SnO2 (P42/mnm) doped on the O site at an atomic ratio Cl/(Cl+O) of 3.12% (1.7×10²¹ cm⁻³), periodic array of neutral dopants, at the undoped r2SCAN lattice, site symmetry mm2
functional: DFT-r2SCAN
remark: not checked against measurements; another form is close in energy, and other methods may prefer it
avg. NN bond length at the Cl atom: 2.388 Å
shortest distance from Cl to an atom in its first coordination shell: 2.358 Å
longest Cl nearest-neighbor bond length: 2.403 Å
displacement of the Cl atom from its ideal lattice site: 0.06 Å
average bond length of the replaced host atom before doping: 2.064 Å
mean stress-free linear lattice strain: 1.064 %